DFT results

compound	symmetry	system	theory	remark	result
the aqueous cleavage of the Si-N bond of SiF3-N(CH3)2 (a cluster model of SiCN) by HF2⁻	-	3 further explicit waters, etchant at 1 mol/L, associative path	r2SCAN-D4/SMD//B3LYP-D4	this method missed its lab check	Gibbs free energy of the third intermediate (adduct) relative to the separated reactants at 25 °C -116.0 kJ mol⁻¹; Gibbs free energy of the fourth transition state (Si-N bond cleavage) relative to the separated reactants at 25 °C -60.2 kJ mol⁻¹; Gibbs free energy change from the separated reactants to the product complex at 25 °C -131.9 kJ mol⁻¹
densified vitreous SiO2	-	reaction Si-O + HCl → Si-Cl + H-O of one molecule with one Si-O bond, representative scissile bond of 1.62 Å, attacked Si center 4-fold coordinated by O, departing O 2-fold by Si with a bond angle of 137°	PBE0-D3(BJ) on r2SCAN+rVV10 geometries	the glass is a bond-switching model	calculated band gap Eg at Γ of the pristine host (no molecule present) 8.19 eV; calculated band gap Eg of the simulation cell (Γ point, pre-reactive complex) 7.39 eV; calculated Γ-point band gap of the product supercell 7.58 eV
C1 Nb1	No. 225	vacancy-mediated migration of Au, substitutional on the C site, paired with V_C	optB86b-vdW on r2SCAN geometries	the same calculation in r2SCAN missed its lab check	activation energy for diffusion with a frozen-in vacancy concentration 3.32 eV
Sn adatom on single-layer 1T-SnS2	-	-	HSE06+D3(BJ)//r2SCAN+rVV10	the same calculation in r2SCAN+rVV10 missed its lab check on metal adatoms; the program warned about an electronic state; may depend on the cell and k-mesh	adatom binding energy relative to the free atom (negative = bound) -2.231 eV
amorphous 3:2:1 indium-gallium-zinc oxide	-	Ga atom (bonded to 4 O at 1.83 to 1.92 Å), quenched sample no. 8, free of defects	HSE06 on r2SCAN geometries	such values missed their lab check; a learned potential made the glass	C_Q (e²qQ/h) of ⁷¹Ga 19.7 MHz
clean p(2×2)-reconstructed Si0.5Ge0.5(100) surface with asymmetric dimers	-	O atom (bonded to H and C, and to Si of the surface) of intact adsorbed iPrOH, adsorbed at an areal density of 0.82/nm²	HSE06 ΔSCF on r2SCAN+rVV10 geometries	not checked against measurements; one random arrangement of the alloy	ΔEB O 1s vs. gas-phase iPrOH O bonded to H and C 0.80 eV
amorphous 2:3:1 indium-gallium-zinc oxide	-	O atom (bonded to 1 In, 2 Ga and 1 Zn; 3.81 Å from the defect) at interstitial H (charge -1; as a hydroxyl; nearest metals Ga at 2.5 Å, In at 2.7 Å, In at 2.8 Å, In at 3.0 Å and Ga at 3.0 Å)	r2SCAN meta-GGA	not checked against measurements; a learned potential made the glass; it may ionize in a larger cell; metals trap two of the electrons, and in HSE06 such forms are almost never as stable as charge +1; without the cell's charged background, about 0.2 eV higher per unit of positive charge; with the core hole its sign may differ	initial-state contribution to the O 1s binding energy shift from the average over O atoms in the defect-free film 0.28 eV; O 1s binding energy shift without final-state effects, relative to the same atom in the absence of the defect 0.27 eV
gas-phase protolysis NbH3Cp2 + HCOOH → NbH2(HCOO)Cp2 + H2	-	-	ωB97X-D3(BJ)	-	ΔrS(298 K, 1 bar) -52.0 J/(mol K); zero-point energy difference (products minus reactants) -17.1 kJ mol⁻¹